First-principles data

| formula | system | theory | remark | result |
|---|---|---|---|---|
| clean (0001) surface of ruthenium | reaction [C2H5O]* + MoO2Cl2 → Cl* + [C2H5O]MoO2Cl at a full inhibitor layer of ethanol (bound by EtOH → C2H5O* + ½ H2; 5.7 per nm²), 1.57 nm² cell, gas at 10 Pa | transition-state theory on r2SCAN+rVV10 | not checked against measurements; a higher saddle may lie on the way; a lower path may exist; from a constrained structure, not a true saddle; the top may be a constrained point on the way into the layer; with estimated vibrations | decadic logarithm of the reverse reaction rate constant, k in s⁻¹, at 400 °C 5.8; log10 γ (γ = reaction probability per collision) at 400 °C -3.4 |
| HfO$_{2}$:(Ta,N) in the polar Pca2₁ phase, 6.25% cation-site Ta and 3.12% anion-site N | stress-free, one quasi-random Hf30Ta2O62N2 cell, uniform polarization reversal with the polar and spacer layers swapping roles | r2SCAN+rVV10 | not checked against measurements | switching barrier E$_{b}$ 82.8 meV per formula unit; energy difference between the reversed and initial states at fixed dopant positions 8.4 meV per formula unit; ½ΔP on switching, c-axis component 54.8 μC cm⁻² |